First-principles data

NiV2 [#136] by r²SCAN → states at the Fermi level per eV per atom of its element (V 3d) 1.11, states at the Fermi level per eV per atom of its element (Ni 3d) 0.65
PtGd3 [#62] by r²SCAN → states at the Fermi level per eV per atom of its element (Gd 5d) 0.87, states at the Fermi level per eV per atom of its element (Gd 4f) 0.030, states at the Fermi level per eV per atom of its element (Pt 5d) 0.13
La2Pt4AuSn3 [P-4m2] by r²SCAN → states at the Fermi level per eV per atom of its element (La 5d) 0.68, states at the Fermi level per eV per atom of its element (La 4f) 0.083, states at the Fermi level per eV per atom of its element (Pt 5d) 0.29, states at the Fermi level per eV per atom of its element (Au 5d) 0.12, states at the Fermi level per eV per atom of its element (Sn 5s) 0.036, states at the Fermi level per eV per atom of its element (Sn 5p) 0.48
Ta7Ir [Pm-3] by r²SCAN → states at the Fermi level per eV per atom of its element (Ta 5d) 0.84, states at the Fermi level per eV per atom of its element (Ir 5d) 0.31
Sn3Rh2Hf3 [#189] by r²SCAN → states at the Fermi level per eV per atom of its element (Hf 5d) 0.62, states at the Fermi level per eV per atom of its element (Rh 4d) 0.44, states at the Fermi level per eV per atom of its element (Sn 5s) 0.041, states at the Fermi level per eV per atom of its element (Sn 5p) 0.20
HoOsB2 [Pnma] by r²SCAN → states at the Fermi level per eV per atom of its element (Ho 5d) 0.23, states at the Fermi level per eV per atom of its element (Os 5d) 0.75, states at the Fermi level per eV per atom of its element (B 2p) 0.18
Sr3Ni2Zn4 [C2/m] by r²SCAN → states at the Fermi level per eV per atom of its element (Sr 4d) 0.61, states at the Fermi level per eV per atom of its element (Ni 3d) 0.48, states at the Fermi level per eV per atom of its element (Zn 3d) 0.008
RhTmB4 [#55] by r²SCAN → states at the Fermi level per eV per atom of its element (Tm 5d) 0.24, states at the Fermi level per eV per atom of its element (Rh 4d) 0.46, states at the Fermi level per eV per atom of its element (B 2p) 0.13